CaNd2Pt2 (R-3) / DFT (r2SCAN) / shear modulus: 21 GPa / Young's modulus: 57 GPa
Ti5N4 (P-1) / DFT (r2SCAN) / bulk modulus: 237 GPa
Ta₃In₂C₂ (P6₃/mmc) / DFT (r2SCAN) / volume: 15.5 Å³/atom
GaSCl (R3m) / HSE06+D3 / net moment: 0.00 μB/atom
WMoSe₂S₂ (P6̄m2) / r2SCAN+rVV10 / volume: 19.6 Å³/atom
CuMg₈Hg₂MoTe₁₂ (P1) / r2SCAN+rVV10 (remark: the magnetic order is undecided) / largest atomic moment: 2.17 μB / magnetisation: 0.04 T / lead of parallel spins over the best other order: 0.0 meV per magnetic atom
MgIrCu (Imma) / DFT (PBEsol) / shear modulus: 60 GPa / Young's modulus: 160 GPa
TaNb₈C₃P₅SBr (P3m1) / r2SCAN+D4 / exfoliation energy: 32.3 meV/Å² / exfoliation energy without the dispersion term: 17.1 meV/Å²
HfPtGe (P6₃mc) / DFT (r2SCAN) / energy of formation: -1.03 eV/atom
Ba₄Mn₃Cr(SO₄)₈ (C2) / r2SCAN+U (remark: the magnetic order is undecided) / net moment: 0.02 μB/atom
YBiW₂N₆ (R3) / hybrid DFT (HSE06) / energy of formation: -0.37 eV/atom
CsLa₅Ni₁₂Ge₁₂ (P2/c) / a learned potential, on slabs that it relaxed and DFT didn't / mean surface energy of the equilibrium shape, from slabs that a learned potential relaxed and DFT didn't: 0.81 J/m² / share of the equilibrium shape on its main form of face, from slabs that a learned potential relaxed and DFT didn't: 62 % / flatness of the equilibrium shape, from slabs that a learned potential relaxed and DFT didn't: 3.39 / elongation of the equilibrium shape, from slabs that a learned potential relaxed and DFT didn't: 1.02 / sphericity of the equilibrium shape, from slabs that a learned potential relaxed and DFT didn't: 0.72
As4S5 (P21/m), (100) surface / r2SCAN+rVV10 / surface energy: 0.16 J/m2
AgBiMnTeO₆ (P2₁), (102̄) surface plane, slab: large / learned potential, on a structure that it relaxed and DFT didn't / adsorption energy of CO by a learned potential, on a structure that it relaxed and DFT didn't: -0.36 eV
RbAlTiO₄ (P6₃) / r2SCAN+rVV10 / volume: 16.8 Å³/atom
Ti₃PdSb₇ (Pnma) / DFT (r2SCAN) / shear modulus: 54 GPa / Young's modulus: 136 GPa
Re₇NiSi₈ (R3) / DFT (r2SCAN) / bulk modulus: 253 GPa
FeGaN₂ (I4̄2d) / DFT (r2SCAN) / largest atomic moment: 3.38 μB / magnetisation: 0.00 T / lead of parallel spins over the best other order: -552 meV per magnetic atom
GeSbTe₂I (R3̄m) / DFT (r2SCAN) / bulk modulus: 19 GPa
La6Rh5 (Amm2), (001) surface / DFT (r2SCAN) / surface energy: 0.70 J/m2
AgAu₂TaTe₄ (P4̄2c), (001) surface plane / r2SCAN+rVV10 / surface energy: 0.43 J/m2
W3C2 (P63/mmc) / DFT (r2SCAN) / energy of formation: -0.03 eV/atom
ScCuBe3Zn (P-6m2), (10-10) surface / DFT (r2SCAN) / surface energy: 1.82 J/m2
NaSrCaSiO4F (Ima2) / DFT (r2SCAN) / density: 3.94 g/cm³ / energy above competing phases: -1 meV/atom / cohesive energy: 5.65 eV/atom
PbVO₃(OH) (Pc) / the RPA on parting layers (on PBEsol's orbitals, with r2SCAN+rVV10's spacing and relaxation) / exfoliation energy by the RPA: 25.1 meV/Å²
CaPo (calcium polonide) (P6₃/mmc) / hybrid DFT (HSE06) / volume: 35.1 Å³/atom
SrNb2O6 (P-31m) / DFT (r2SCAN) / energy of formation: -3.10 eV/atom
HgIn₂SnP₄ (P4̄2m) / hybrid DFT (HSE06) / calculated band gap: 0.70 eV
GdNi₃ (R3̄m) / DFT (r2SCAN) / shear modulus: 59 GPa / Young's modulus: 154 GPa
SrCa2O3 (I4/mmm) / HSEsol / energy of formation: -2.98 eV/atom
Pt6CuTe (Fm-3m), (210) surface / r2SCAN+rVV10 / surface energy: 1.17 J/m2
ZnBeSi₂N₄ (Pmc2₁) / derived from a search for surface states (r2SCAN) / share of the crystal's semilocal gap that the face keeps: 92 %